| compound | symmetry | theory | remark | E_mix (ref. CuInSe2 and CuInS2, both I-42d) [meV atom⁻¹] |
|---|---|---|---|---|
| Cu2In2Se3S | C2, #5 | PBEsol+U | doubtful: it includes the strain energy of another functional's geometry | 1.965 |